DFT results

Compound	System	Theory	Remark	Oxygen-17 hyperfine interaction tensor eigenvalue closest to zero [MHz]	Intermediate-magnitude principal value of the ¹⁷O hyperfine tensor [MHz]	Principal component of A(¹⁷O) with the largest absolute value [MHz]	Core-polarisation term of the isotropic ¹⁷O HFCC [MHz]
ferroelectric orthorhombic hafnium oxide	yttrium-for-hafnium substitution (Y(Hf)), charge 0, spin 1/2, about C1 symmetry, nucleus: O with 3 Hf at 2.05 to 2.15 Å, 2.71 Å from the atom with the most spin	hybrid DFT (HSE06)	a lower, rearranged state exists; the defect's images may have set the spin's place; the electron may be partly the host's own	0.93	1.14	-18.5	5.38